First-principles data

Compound & Symmetry & Case & Theory & Remark & Result \\
\hline
molybdenite (molybdenum disulfide) & P6$_{3}$/mmc & substitutional silicon on the sulfur site, in the growth that favours it most, with chemical potentials relative to the elements of -0.59 eV for Si and -1.33 eV for S & r²SCAN+rVV10 with HSE06 band edges & not converged with the cell's size; not checked against measurements & E$_{f}$(q = 0, E$_{F}$ = E$_{VBM}$) 2.93 eV \\
unimolecular decomposition GaHF⁻ → H⁻ + GaF in vacuum & - & - & ωB97M-V//ωB97X-D3(BJ) & not checked against measurements & dissociation energy at 0 K 1.76 eV \\